Calculated properties

Na2CuAlP2 [Ibam, No. 72]
functional: PBEsol, on the structure from r2SCAN+rVV10, of the electrons alone, at long wavelengths
refractive index n (PBEsol): 3.009
PBEsol-calculated refractive-index anisotropy Δn: 0.550

RbNaHfO3 [Cmcm]
functional: r2SCANh
calculated band-gap energy: 3.48 eV

Mg7Zr2S11 [Immm, No. 71]
functional: DFT (PBEsol)
calculated band-gap energy: 1.69 eV

Hf2GeO6 [C2/c]
functional: r2SCAN meta-GGA
E_f: -3.07 eV per atom

Gd3GaS6 [Cmc21, No. 36]
functional: DFT (PBE)
largest atomic magnetic moment: 6.89 μB
magnetisation μ_0M: 0.00 T
energy of the lowest non-ferromagnetic order relative to the ferromagnetic state: -3 meV per magnetic atom

Cs3GaPb4 [Cmc21]
functional: r2SCAN meta-GGA
volume: 48.6 Å^3/atom

Rh9Cu [R-3m, No. 166]
functional: r2SCAN meta-GGA
magnetic moment per atom: 0.00 μB/atom

Y2Pt3Si [P21/c, No. 14], treated as non-magnetic
functional: r2SCAN meta-GGA
E_f: -1.27 eV per atom